## Ga<sub>2</sub>O<sub>3</sub> in the amorphous phase, Ga atom (neighbours O at 1.80, 1.82, 1.83 and 1.87 Å; nearest metal Ga at 2.96 Å; 3.23 Å from the defect) at an O vacancy (charge +1; the missing O was bonded to 3 Ga; nearest metals Ga at 1.5 Å, Ga at 1.8 Å, Ga at 2.3 Å, Ga at 3.2 Å and Ga at 3.3 Å)
HSE06 on r²SCAN geometries results
remark: not checked against measurements; a learned potential made the glass; this method's Ga and In couplings were 30 to 70% too small in two measured radicals; the isotropic part lacks core polarization; this form is never the stable one in HSE06
isotropic component of the ⁶⁹Ga hyperfine coupling tensor: -36.0 MHz
smallest-magnitude ⁶⁹Ga A-tensor principal value: -34.8 MHz
gallium-69 principal hyperfine parameter A of intermediate magnitude: -36.1 MHz
⁶⁹Ga hyperfine tensor eigenvalue of greatest magnitude: -37.0 MHz

## amorphous In-Ga-O with In:Ga = 1:5, Ga atom (neighbours O at 1.83, 1.85 and 1.87 Å; nearest metal Ga at 2.71 Å; 1.9 Å from the defect) with the most spin in its sphere at an O vacancy (charge +1; the missing O was bonded to 3 Ga; nearest metals Ga at 1.5 Å, Ga at 1.9 Å, Ga at 2.1 Å, Ga at 3.2 Å and Ga at 3.5 Å)
LAK on r²SCAN geometries results
remark: not checked against measurements; a learned potential made the glass; the isotropic part lacks core polarization; this form is never the stable one in HSE06
isotropic component of the ⁶⁹Ga hyperfine coupling tensor: 2274 MHz
smallest-magnitude ⁶⁹Ga A-tensor principal value: 2189 MHz
gallium-69 principal hyperfine parameter A of intermediate magnitude: 2191 MHz
⁶⁹Ga hyperfine tensor eigenvalue of greatest magnitude: 2443 MHz

## InGaZnO<sub>4</sub> in the amorphous phase, Ga atom (neighbours O at 1.84, 1.85, 1.88 and 1.88 Å; H at 2.18 Å; nearest metal Zn at 2.85 Å; 2.18 Å from the defect) at interstitial H (charge 0; as H on metal; nearest metals Zn at 1.7 Å, Ga at 2.2 Å, Zn at 2.8 Å, Ga at 2.8 Å and Ga at 3.0 Å)
r2SCAN results
remark: a learned potential made the glass; this method's Ga and In couplings were 30 to 70% too small in two measured radicals; the isotropic part lacks core polarization; this form is never the stable one in HSE06
isotropic component of the ⁶⁹Ga hyperfine coupling tensor: -69.6 MHz
smallest-magnitude ⁶⁹Ga A-tensor principal value: -64.2 MHz
gallium-69 principal hyperfine parameter A of intermediate magnitude: -71.0 MHz
⁶⁹Ga hyperfine tensor eigenvalue of greatest magnitude: -73.7 MHz